r2SCAN gives amorphous InGaZnO4 with an O vacancy (N = 168 atoms, sample 4, EF − E_CBM = 0, with respect to ½O2) (remark: a learned potential made the glass; not checked against measurements) a formation energy of the most stable site plus percolation barrier for migration, charge +2 of 3.60 eV.
r2SCAN predicts that a Rh_{i} center in m-hafnium oxide (N↑ − N↓ equivalent to 1 μB at q = 0 and 0 μB at q = -1) (remark: one charge is never the lowest (negative U); one vibration describes it poorly; such barriers missed their lab check, and real ones can be far lower) has a classical electron-capture energy barrier from the crossing of the configuration-coordinate curves, initial charge 0 of 0.02 eV and a nonradiative electron capture barrier in the Marcus approximation, charge state 0 before capture of 0.00 eV.
transition-state theory on ωB97M-V//r²SCAN+rVV10 gives pivalic acid adsorbed on a-Si3N4 with 4.3 NH2/nm² and 4.3 NH/nm² (lateral cell area 1.16 nm², under 10 Pa of gas) (remark: not checked against measurements; one patch of a glass that a learned potential made; the slab has a lower form) a common logarithm of the fraction of sites occupied by the intact molecule at equilibrium at 250 °C, disregarding reactions of -4.3.
transition-state theory on r²SCAN+rVV10 gives (cyclopentadienyl)tris(dimethylamido)hafnium adsorbed on a full inhibitor layer of 2,2,6,6-tetramethyl-3,5-heptanedione (enol) (bound by Hthd → C11H19O2* + ½ H2; 1.9 per nm²), less one molecule per cell, on Ru (0001), bare (lateral cell area 1.57 nm², under 10 Pa of gas) (remark: not checked against measurements; with estimated vibrations) a common logarithm of the fraction of sites occupied by the intact molecule at equilibrium at 250 °C, disregarding reactions of 0.0.
ωB97M-V//r²SCAN+rVV10 gives an inhibitor layer of isopropanol (bound by iPrOH → C3H7O* + H*, opening a bond of the surface) on non-crystalline SiO2 with 4.1 surface OH groups per square nanometer (1.45 nm² supercell) (remark: r2SCAN+rVV10 missed its lab check on layers' densities and losses; one patch of a glass that a learned potential made; sensitive to the site; the slab has a lower form; this layer may not form) a stepwise reaction energy per added molecule for a coverage increase from 0 to 0.7 molecules/nm² of -1.42 eV.
r²SCAN+rVV10 gives the reaction SiH2Cl* → SiHCl* + H* (decomposition of an adsorbed fragment; the group's H moves to a surface Si atom that is three or more bonds from its site, and its Si atom bonds to a surface Si atom that is two bonds from its site) at the two atoms of one dimer (Si-SiH2Cl and Si-Cl) on Si(001)-(2×1) with no spectator adsorbates around the reaction site (2.36 nm² surface cell) (remark: a bare dimer is flat rather than buckled in some state) an interatomic distance of the newly created H-Si bond in the reaction product of 1.49 Å and a d(Si-Si) of the new bond, product of 2.42 Å.
transition-state theory on rev-vdW-DF2//r²SCAN+rVV10 predicts that the reaction C2H5O* + H* → EtOH at a full inhibitor layer of ethanol (bound by EtOH + OH* → C2H5O* + H2O; 5.4 per nm²) on non-crystalline Al2O3 with 7.2 surface OH groups per square nanometer (1.11 nm² supercell) (remark: r2SCAN+rVV10 missed its lab check on layers' densities and losses; one patch of a glass that a learned potential made; the slab has a lower form) has an Arrhenius Ea,fwd at 250 °C of 0.16 eV, a 250 °C rate constant in the forward direction, as log10(k/s⁻¹) of 11.3, a log10 of the reverse rate constant in s⁻¹ at 250 °C of 11.6, an EA (Arrhenius) for volatile product desorption at 250 °C of 0.60 eV and a log10 k_des (k_des in s⁻¹) for the gaseous product at 250 °C of 11.1.